DFT results

third transition state in the aqueous cleavage of the Si-B bond of SiH2(OH)-BH3⁻ (a cluster model of boron-doped silicon) by F⁻ with NH4⁺, 3 further explicit waters, etchant at 1 mol/L, its parts already together, direct path with no adduct; at this point: Si-F forms and Si-B breaks by B3LYP-D4/C-PCM => r(Si–B_leaving) 2.568 Å, absolute value of the imaginary frequency 88 cm^-1, forming Si–F bond distance 2.588 Å, bond angle between the attacking and departing groups 148 deg